Calculated properties

Rh3Te8 (space group R-3, no. 148), geometry optimized at the r²SCAN level
functional: hybrid DFT (HSE06)
remark: without dispersion, so weakly bound layers or chains may lie too far apart
ρλ along the a axis at constant λ: 30.6 ×10⁻¹⁶ Ω m²
ρ₀λ product along c (constant mean free path approximation): 101 ×10⁻¹⁶ Ω m²
ρ_0λ from the directionally averaged conductivity in the constant-mean-free-path approximation: 39.8 ×10⁻¹⁶ Ω m²

6R-CaSi2 (space group R-3m)
functional: r2SCAN with spin–orbit coupling
remark: not checked against measurements
ρλ along the a axis at constant λ: 37.6 ×10⁻¹⁶ Ω m²
ρ₀λ product along c (constant mean free path approximation): 78.0 ×10⁻¹⁶ Ω m²
orientation-averaged ρ₀λ figure of merit in the constant-mean-free-path approximation: 45.5 ×10⁻¹⁶ Ω m²

bcc Ta, geometry optimized at the r²SCAN level
functional: hybrid DFT (HSE06)
product of bulk resistivity and electron mean free path, ρ₀λ, for constant mean free path: 4.47 ×10⁻¹⁶ Ω m²

MAX-phase V2GaC
functional: RPBE
remark: not checked against measurements
ρλ along the a axis at constant λ: 10.5 ×10⁻¹⁶ Ω m²
ρ₀λ product along c (constant mean free path approximation): 18.1 ×10⁻¹⁶ Ω m²
orientation-averaged ρ₀λ figure of merit in the constant-mean-free-path approximation: 12.2 ×10⁻¹⁶ Ω m²

Au5Sn (space group R32), r2SCAN structure
functional: hybrid DFT (HSE06)
ρλ along the a axis at constant λ: 11.3 ×10⁻¹⁶ Ω m²
ρ₀λ product along c (constant mean free path approximation): 15.5 ×10⁻¹⁶ Ω m²
ρ_0λ from the directionally averaged conductivity in the constant-mean-free-path approximation: 12.4 ×10⁻¹⁶ Ω m²

Ca3Rh8B6 (space group Fmmm, no. 69), r²SCAN geometry, a < b < c setting
functional: hybrid DFT (HSE06)
ρλ along the a axis at constant λ: 21.5 ×10⁻¹⁶ Ω m²
product of bulk resistivity and electron mean free path for current along b, with constant mean free path: 27.7 ×10⁻¹⁶ Ω m²
ρ₀λ product along c (constant mean free path approximation): 27.7 ×10⁻¹⁶ Ω m²
ρ_0λ from the directionally averaged conductivity in the constant-mean-free-path approximation: 25.2 ×10⁻¹⁶ Ω m²

HfBe5 (space group P6/mmm, no. 191), geometry optimized at the r²SCAN level
functional: DFT (r2SCAN)
ρλ along the a axis at constant λ: 17.0 ×10⁻¹⁶ Ω m²
ρ₀λ product along c (constant mean free path approximation): 21.3 ×10⁻¹⁶ Ω m²
ρ_0λ from the directionally averaged conductivity in the constant-mean-free-path approximation: 18.2 ×10⁻¹⁶ Ω m²

CsCl-type TiRh
functional: RPBE
remark: not checked against measurements; the phonons aren't converged; the lattice has imaginary phonons at 295 K in one or more functionals
product of bulk resistivity and electron mean free path, ρ₀λ, for constant mean free path: 5.51 ×10⁻¹⁶ Ω m²

TiSi2-type TiGe2, a < b < c
functional: r2SCAN with spin–orbit coupling
remark: not checked against measurements
ρλ along the a axis at constant λ: 12.8 ×10⁻¹⁶ Ω m²
product of bulk resistivity and electron mean free path for current along b, with constant mean free path: 14.9 ×10⁻¹⁶ Ω m²
ρ₀λ product along c (constant mean free path approximation): 15.4 ×10⁻¹⁶ Ω m²
orientation-averaged ρ₀λ figure of merit in the constant-mean-free-path approximation: 14.3 ×10⁻¹⁶ Ω m²

HfTe3 (space group P21/m, no. 11), r2SCAN-relaxed structure, b < a < c
functional: r2SCAN with spin–orbit coupling
remark: without dispersion, so weakly bound layers or chains may lie too far apart
ρ_0λ from the directionally averaged conductivity in the constant-mean-free-path approximation: 35.4 ×10⁻¹⁶ Ω m²

Mo
functional: LAK
remark: not checked against measurements
product of bulk resistivity and electron mean free path, ρ₀λ, for constant mean free path: 6.46 ×10⁻¹⁶ Ω m²

SrBi3 (space group Pm-3m, no. 221), geometry optimized at the r²SCAN level
functional: LAK
remark: without dispersion, so weakly bound layers or chains may lie too far apart
product of bulk resistivity and electron mean free path, ρ₀λ, for constant mean free path: 13.0 ×10⁻¹⁶ Ω m²

LaNiSn (space group Pnma), r2SCAN structure, axes b < c < a
functional: LAK
ρλ along the a axis at constant λ: 19.7 ×10⁻¹⁶ Ω m²
product of bulk resistivity and electron mean free path for current along b, with constant mean free path: 21.3 ×10⁻¹⁶ Ω m²
ρ₀λ product along c (constant mean free path approximation): 33.0 ×10⁻¹⁶ Ω m²
ρ_0λ from the directionally averaged conductivity in the constant-mean-free-path approximation: 23.4 ×10⁻¹⁶ Ω m²

hexagonal VSi2
functional: DFT (PBEsol)
remark: not checked against measurements
ρλ along the a axis at constant λ: 16.9 ×10⁻¹⁶ Ω m²
ρ₀λ product along c (constant mean free path approximation): 15.0 ×10⁻¹⁶ Ω m²
orientation-averaged ρ₀λ figure of merit in the constant-mean-free-path approximation: 16.2 ×10⁻¹⁶ Ω m²

Nb2CAs MAX phase, geometry optimized at the r²SCAN level
functional: hybrid DFT (HSE06)
ρλ along the a axis at constant λ: 14.1 ×10⁻¹⁶ Ω m²
ρ₀λ product along c (constant mean free path approximation): 11.1 ×10⁻¹⁶ Ω m²
ρ_0λ from the directionally averaged conductivity in the constant-mean-free-path approximation: 12.9 ×10⁻¹⁶ Ω m²

D022 NbPd3 (space group I4/mmm)
functional: RPBE
remark: not checked against measurements
ρλ along the a axis at constant λ: 11.6 ×10⁻¹⁶ Ω m²
ρ₀λ product along c (constant mean free path approximation): 20.4 ×10⁻¹⁶ Ω m²
orientation-averaged ρ₀λ figure of merit in the constant-mean-free-path approximation: 13.6 ×10⁻¹⁶ Ω m²

LaRh3Ga2 (space group P6/mmm, no. 191), geometry optimized at the r²SCAN level
functional: r2SCAN with spin–orbit coupling
ρλ along the a axis at constant λ: 24.1 ×10⁻¹⁶ Ω m²
ρ₀λ product along c (constant mean free path approximation): 5.66 ×10⁻¹⁶ Ω m²
ρ_0λ from the directionally averaged conductivity in the constant-mean-free-path approximation: 11.6 ×10⁻¹⁶ Ω m²

LuPdSn (space group P-62m, no. 189), geometry optimized at the r²SCAN level
functional: DFT (PBEsol)
ρλ along the a axis at constant λ: 41.4 ×10⁻¹⁶ Ω m²
ρ₀λ product along c (constant mean free path approximation): 11.1 ×10⁻¹⁶ Ω m²
ρ_0λ from the directionally averaged conductivity in the constant-mean-free-path approximation: 21.7 ×10⁻¹⁶ Ω m²

BaRu3Sn6 (space group Cmcm, no. 63), r2SCAN cell and atomic positions, with b > a > c
functional: DFT (PBEsol)
ρλ along the a axis at constant λ: 38.1 ×10⁻¹⁶ Ω m²
product of bulk resistivity and electron mean free path for current along b, with constant mean free path: 260 ×10⁻¹⁶ Ω m²
ρ₀λ product along c (constant mean free path approximation): 18.1 ×10⁻¹⁶ Ω m²
ρ_0λ from the directionally averaged conductivity in the constant-mean-free-path approximation: 35.2 ×10⁻¹⁶ Ω m²

LiAg2Ge (space group Fm-3m, no. 225)
functional: TASK
remark: not checked against measurements
product of bulk resistivity and electron mean free path, ρ₀λ, for constant mean free path: 11.7 ×10⁻¹⁶ Ω m²

Sc5Rh2In4 (space group Pbam, no. 55), r2SCAN cell and atomic positions, with b > a > c
functional: LAK
ρλ along the a axis at constant λ: 31.0 ×10⁻¹⁶ Ω m²
product of bulk resistivity and electron mean free path for current along b, with constant mean free path: 33.4 ×10⁻¹⁶ Ω m²
ρ₀λ product along c (constant mean free path approximation): 14.1 ×10⁻¹⁶ Ω m²
ρ_0λ from the directionally averaged conductivity in the constant-mean-free-path approximation: 22.6 ×10⁻¹⁶ Ω m²

LiIrSn4 (space group I4/mcm, no. 140), geometry optimized at the r²SCAN level
functional: r2SCAN with spin–orbit coupling
ρλ along the a axis at constant λ: 81.4 ×10⁻¹⁶ Ω m²
ρ₀λ product along c (constant mean free path approximation): 27.2 ×10⁻¹⁶ Ω m²
ρ_0λ from the directionally averaged conductivity in the constant-mean-free-path approximation: 48.9 ×10⁻¹⁶ Ω m²

MgPd5P (space group P4/mmm), r2SCAN structure
functional: hybrid DFT (HSE06)
ρλ along the a axis at constant λ: 22.1 ×10⁻¹⁶ Ω m²
ρ₀λ product along c (constant mean free path approximation): 14.7 ×10⁻¹⁶ Ω m²
ρ_0λ from the directionally averaged conductivity in the constant-mean-free-path approximation: 18.9 ×10⁻¹⁶ Ω m²

Na (space group Im-3m, no. 229), geometry optimized at the r²SCAN level
functional: hybrid DFT (HSE06)
product of bulk resistivity and electron mean free path, ρ₀λ, for constant mean free path: 14.3 ×10⁻¹⁶ Ω m²

Ni2SbTe2 (space group P63/mmc, no. 194), geometry optimized at the r²SCAN level
functional: DFT (r2SCAN)
remark: without dispersion, so weakly bound layers or chains may lie too far apart
ρλ along the a axis at constant λ: 15.9 ×10⁻¹⁶ Ω m²
ρ₀λ product along c (constant mean free path approximation): 56.0 ×10⁻¹⁶ Ω m²
ρ_0λ from the directionally averaged conductivity in the constant-mean-free-path approximation: 20.9 ×10⁻¹⁶ Ω m²

Bi2Ge3Te6 (space group R3m, no. 160), geometry optimized at the r²SCAN level
functional: r2SCAN with spin–orbit coupling
remark: without dispersion, so weakly bound layers or chains may lie too far apart; its Fermi surface is small, so slight doping could change this greatly; it has a gap, or nearly one, in some functional, so may be no metal
ρλ along the a axis at constant λ: 309 ×10⁻¹⁶ Ω m²
ρ₀λ product along c (constant mean free path approximation): 668 ×10⁻¹⁶ Ω m²
ρ_0λ from the directionally averaged conductivity in the constant-mean-free-path approximation: 377 ×10⁻¹⁶ Ω m²

LuNiSi2 (space group Cmcm, no. 63), DFT-r2SCAN optimised structure, a_0 < c_0 < b_0
functional: hybrid DFT (HSE06)
ρλ along the a axis at constant λ: 13.3 ×10⁻¹⁶ Ω m²
product of bulk resistivity and electron mean free path for current along b, with constant mean free path: 20.1 ×10⁻¹⁶ Ω m²
ρ₀λ product along c (constant mean free path approximation): 12.1 ×10⁻¹⁶ Ω m²
ρ_0λ from the directionally averaged conductivity in the constant-mean-free-path approximation: 14.4 ×10⁻¹⁶ Ω m²

BaZn2Si2 (space group I4/mmm, no. 139), geometry optimized at the r²SCAN level
functional: LAK
ρλ along the a axis at constant λ: 27.7 ×10⁻¹⁶ Ω m²
ρ₀λ product along c (constant mean free path approximation): 41.2 ×10⁻¹⁶ Ω m²
ρ_0λ from the directionally averaged conductivity in the constant-mean-free-path approximation: 31.1 ×10⁻¹⁶ Ω m²

ScRuGe (space group P-62m, no. 189), geometry optimized at the r²SCAN level
functional: DFT (r2SCAN)
ρλ along the a axis at constant λ: 510 ×10⁻¹⁶ Ω m²
ρ₀λ product along c (constant mean free path approximation): 9.46 ×10⁻¹⁶ Ω m²
ρ_0λ from the directionally averaged conductivity in the constant-mean-free-path approximation: 27.4 ×10⁻¹⁶ Ω m²

TlBi2 (space group P6/mmm, no. 191), geometry optimized at the r²SCAN level
functional: hybrid DFT (HSE06)
remark: without dispersion, so weakly bound layers or chains may lie too far apart; the lattice has imaginary phonons at 295 K in one or more functionals
ρλ along the a axis at constant λ: 11.8 ×10⁻¹⁶ Ω m²
ρ₀λ product along c (constant mean free path approximation): 8.60 ×10⁻¹⁶ Ω m²
ρ_0λ from the directionally averaged conductivity in the constant-mean-free-path approximation: 10.5 ×10⁻¹⁶ Ω m²

L10 TiGa, geometry optimized at the r²SCAN level
functional: r2SCAN with spin–orbit coupling
ρλ along the a axis at constant λ: 8.88 ×10⁻¹⁶ Ω m²
ρ₀λ product along c (constant mean free path approximation): 12.6 ×10⁻¹⁶ Ω m²
ρ_0λ from the directionally averaged conductivity in the constant-mean-free-path approximation: 9.84 ×10⁻¹⁶ Ω m²

Nb5Pd4As4 (space group I4/m, no. 87), geometry optimized at the r²SCAN level
functional: hybrid DFT (HSE06)
ρλ along the a axis at constant λ: 30.9 ×10⁻¹⁶ Ω m²
ρ₀λ product along c (constant mean free path approximation): 19.7 ×10⁻¹⁶ Ω m²
ρ_0λ from the directionally averaged conductivity in the constant-mean-free-path approximation: 26.0 ×10⁻¹⁶ Ω m²